First-principles data

Compound & Symmetry & System & Method & Result \\
\hline
lanthanum palladium gallium silicide (LaPdGaSi) & R3m, No. 160 & - & DFT-PBEsol & bulk modulus B 100 GPa \\
yttrium zirconium indium nitride (Y2ZrInN) & P4/mmm, No. 123 & - & TM & density of states N(E) averaged over approximately E_F ± 0.2 eV 0.584 states/eV per atom \\
vanadium germanide (VGe) & Cm, No. 8 & under an applied pressure of 3 GPa & DFT-r2SCAN & density of states N(E) averaged over approximately E_F ± 0.2 eV 0.598 states/eV per atom \\
barium strontium oxide (Ba3Sr4O7) & Immm, No. 71 & -3.6% strain applied along the [001] axis & DFT-r2SCAN & unit cell dimension a 3.810 Å; cell parameter along the b axis 5.374 Å; unit-cell edge length c 25.51 Å; crystal density 5.560 g/cm³; mean nearest-neighbour distance 2.591 Å; smallest first-neighbour distance of strontium 2.505 Å \\